Simulation summary

compound	symmetry	system	theory	remark	result
MgFr₂S₂	Ibam	Te atom occupying a S lattice site, 1 in 12	HSE06	-	calculated widest DOS gap near the Fermi level E_F 2.990 eV; calculated energy gap between occupied and unoccupied states 2.990 eV
TiScGe₄	Amm2	-	PBEsol	without LO-TO splitting	highest Γ-point phonon frequency 284 1/cm
Na4OI2	I4/mmm	(100) surface, 9.3 Å film	r²SCAN	-	ionisation energy 4.56 eV
NdRbO₂	R3̄m	(112̄0) facet, 3.6 Å film	PBEsol	doubtful: the run may have ended in a false, metastable or unconverged electronic or spin state	WF 1.61 eV